DFT results

Formula & Symmetry & Method & Specific surface energy [J m-2] \\
\hline
(20$\bar{1}$)-oriented ordered Bi$_{2}$Se$_{2.5}$S$_{0.5}$ surface & P2$_{1}$/m, monoclinic & r2SCAN+rVV10 & 0.37 \\